DFT results

dissociation of adsorbed CoH(PF3)2 into adsorbed Co(PF3)2 and H on the Co/Si-terminated CoSi(100) surface
functional: rev-vdW-DF2
transition-state Co–H bond length for the bond being broken: 2.92 Å
magnitude of the imaginary frequency at the transition state in the rigid-slab approximation: 377 1/cm
total net Bader charge of the adsorbed species in the TS geometry: -0.64 e
ZPVE correction to the forward barrier height: -0.05 eV

CoH(PF3)4* → Co(PF3)4* + H* on Al/Co-terminated CoAl(110) with 1.9 preadsorbed PF3 per nm², slab area 1.6 × 10⁻¹⁴ cm² per cell
functional: rev-vdW-DF2
remark: the program warned about an electronic state
transition-state Co–H bond length for the bond being broken: 2.07 Å
magnitude of the imaginary frequency at the transition state in the rigid-slab approximation: 179 1/cm
total net Bader charge of the adsorbed species in the TS geometry: -0.53 e
ZPVE correction to the forward barrier height: -0.16 eV